Calculated properties

Task: estimate the r2SCAN0 result for orthorhombic dysprosium aluminate.
Answer: formation energy from the elements -3.7 eV per atom
Experiment gives it a formation enthalpy of -1794.6 kJ/mol (perovskite, 298 K).